Computed values

Sc3Hf (Immm) | DFT-HSE06 | theoretical band gap 0.00 eV
BaPdSn3 (Fmm2) | DFT-HSE06 | theoretical band gap 0.00 eV
CdCs2SSe (Ima2) | LC-ωPBE+SOC | theoretical band gap 7.75 eV
Ag2S4W (I-42m), +1% [100] uniaxial strain | DFT-PBEsol | theoretical band gap 1.24 eV